Simulation summary

r2SCAN+rVV10 predicts that a freestanding (100)-oriented Hf<sub>0.5</sub>Zr<sub>0.5</sub>O<sub>2</sub> thin film 6 cation layers thick, cut from the ferroelectric orthorhombic Pca2_1 phase ([001] polar axis, layer-by-layer Hf/Zr ordering, biaxial strain ε = -3%, adsorbate-free) (remark: not checked against measurements) has a mean cation–O bond length for 2-coordinate O on the positively polarized surface of 1.99 angstrom, a ⟨q<sub>Bader</sub>⟩ of O_2c at the positive polar surface of -1.26 e, a mean cation–O bond length for 3-coordinate O on the positively polarized surface of 2.05 angstrom, a ⟨q<sub>Bader</sub>⟩ of O_3c at the positive polar surface of -1.30 e, a mean cation–O bond length for 4-coordinate O on the positively polarized surface of 2.20 angstrom and a ⟨q<sub>Bader</sub>⟩ of O_4c at the positive polar surface of -1.33 e. r2SCAN+rVV10 gives a free-standing (011) film of 5 cation layers cut from monoclinic (P21/c) HfO2 (bare) (remark: not checked against measurements) an average metal–oxygen bond distance for O bonded to 2 cations on the side with the lower vacuum level of 1.97 angstrom, a ⟨q<sub>Bader</sub>⟩ of O bound to 2 cations at the lower-E<sub>vac</sub> surface of -1.22 e, an average metal–oxygen bond distance for O bonded to 3 cations on the side with the lower vacuum level of 2.12 angstrom and a ⟨q<sub>Bader</sub>⟩ of O bound to 3 cations at the lower-E<sub>vac</sub> surface of -1.32 e.